Calculated properties

phenacite-type Ge3N4, -1.5% biaxial strain in the (0001) plane by DFT (PBE) → m_e* 0.24 m_0
CdZnSSe (Pmm2, #25), at 0.5 GPa by PBE+D3(BJ) → m_e* 0.11 m_0
CdHg5Te6 (C2, #5), +1% biaxial strain in the (001) plane by DFT-LDA (remark: doubtful) → m_e* 0.27 m_0
calcite (CaCO3) by DFT (PBEsol) → m_e* 1.77 m_0
Sc2Ti2O7 (C2/m) by DFT (PBEsol) (remark: doubtful) → m_e* 2.81 m_0
Ca5ZnO6 (P-6m2, #187), +1.5% biaxial strain in the (0001) plane by DFT (PBE) → m_e* 0.49 m_0
ScGaN2 (P3m1), +1.8% shear strain between [11-20] and [0001] by DFT-LDA → m_e* 0.27 m_0
MgV2O6 (C2/m, #12), -1.6% uniaxial strain along [100] by DFT (PBEsol) (remark: doubtful) → m_e* 2.85 m_0
ScGaP2O8 (P-4, #81), +1% biaxial strain in the (001) plane by r2SCAN meta-GGA → m_e* 0.67 m_0
LiMn2N2F2 (Cm, #8), +1% biaxial strain in the (001) plane, other dimensions held by PBE+U (remark: not the ground state; doubtful) → m_e* 0.92 m_0
Mg2SnGeO4 (Cm, #8), -1% uniaxial strain along [100] by rev-vdW-DF2 (remark: doubtful: the result may have an error that comes from the set-up or the analysis) → m_e* 1.77 m_0
β-BiF3, -4.5% biaxial strain in the (001) plane, other dimensions held by DFT (PBE) (remark: doubtful) → m_e* 1.44 m_0